Crystal  Symmetry  Theory  Result
Be1 Ce1 La1 N3  No. 11  DFT-r2SCAN  electrons per atom (filled shells, Ce 4f) 0.9; band centre from the valence band top (filled shells, Ce 4f) -0.96 eV; electrons per atom (filled shells, N 2p) 4.0; band centre from the valence band top (filled shells, N 2p) -1.78 eV
Ba2 Hf1 S4  No. 62  r2SCAN+rVV10  distance to the next valence band 0.00 eV
indium  No. 194  DFT-r2SCAN  formation energy 0.00 eV/atom
In1 S4 Zr2  No. 10  r2SCAN+rVV10  unscreened plasma energy of free electrons 2.84 eV; least unscreened plasma energy over polarisations 1.47 eV; lowest plasmon 1.13 eV; width of clear window above plasmon 0.16 eV; sunlight absorbed by an opaque piece 69 %; daylight through a 10 nm film 57 %
Au3 Ba3 Cu1  No. 44  DFT-r2SCAN  states at Fermi level with spin-orbit coupling 0.60 per eV per atom
Ba3 Ce1 S6 Zr1  No. 167  r2SCAN+rVV10  electrons per atom (filled shells, Ba 5p) 6.0; band centre from the valence band top (filled shells, Ba 5p) -13.94 eV; electrons per atom (filled shells, Ce 5d) 2.0; electrons per atom (filled shells, Ce 4f) 1.2; band centre from the valence band top (filled shells, Ce 4f) -0.64 eV; electrons per atom (filled shells, Zr 4d) 2.7
Cu3 Fr3 Sb2  No. 166  r2SCAN+rVV10  electron mass (in the ab plane) 0.40 m_e; electron mass (along c) 0.31 m_e
Sc(ClO4)2(OH)·H2O  No. 14  r2SCAN+rVV10  energy above hull 70 meV/atom; cohesive energy 3.56 eV/atom; density 2.53 g/cm³